We ran r2SCAN meta-GGA on La3Au3Sb4 (I-43d) and found that its density is 9.33 g/cc, its energy above the convex hull of competing phases is -69 meV per atom and its cohesive energy (E$_{coh}$) is 4.30 eV per atom.